First-principles data

Ca5SrSe6 (C2/m)
functional: r2SCAN
cell parameter a: 7.342 Å
unit-cell parameter b: 12.72 Å
cell parameter along the c axis: 7.341 Å

ordered InSe0.125S0.875 (Pm), Cl at the S position (ClS) (site 4 of 7), 1/14 substitution
functional: r2SCAN
cell parameter a: 4.489 Å
unit-cell parameter b: 4.002 Å
cell parameter along the c axis: 22.00 Å
mean dopant–neighbour distance over the 3 closest atoms: 2.802 Å
ΔV_atom/V_atom: -2.031 %